First-principles data

* tantalum niobium nitride TaNb2N3 (space group #189), (10-10) surface plane, film 4.5 angstroms in thickness: DFT (PBE) work function Φ 4.09 eV
* GaNb4Se8 (space group F-43m), (001) surface, 10.4 Å film: DFT-LDA work function Φ 4.90 eV
* iron molybdenum silicide FeMoSi2 (space group #4), (100) surface plane, film 14.0 angstroms in thickness: PW91 (remark: doubtful) work function Φ 3.67 eV
* aluminum arsenide AlAs, (110) thin film, about 14 Å thick, with nitrogen in place of the outermost arsenic: PBEsol+D3(BJ) work function Φ 4.73 eV
* tantalum tungsten selenide TaWSe4, two-dimensional structure: DFT (PBE) work function Φ 5.28 eV
* tantalum phosphide TaP2 (space group #12), (100) surface plane, film 15.4 angstroms in thickness: DFT (PBEsol) work function Φ 3.86 eV
* molybdenum germanide MoGe2, (001) thin film, film thickness ~12 Å: PBEsol+SOC work function Φ 4.47 eV
* TiPtCuAl3 (space group Amm2), (010) surface, 5.5 Å film: DFT (PBE) work function Φ 4.10 eV
* TiNiSi2, (100) film, about 8 Å thick (on the ordered crystal's own axes): DFT-LDA work function Φ 4.38 eV
* lanthanum rhodium germanide LaRhGe3 (space group #107), (100) surface plane, film 8.8 angstroms in thickness: vdW-DF-C09 work function Φ 3.98 eV
* ordered LiTa0.5Nb0.5N2 (space group #12), (010) surface plane, film 4.6 angstroms in thickness: WC work function Φ 3.98 eV
* L12 LiAl3, (111) surface plane, film 16.3 angstroms in thickness: PBE+D3(BJ) work function Φ 3.91 eV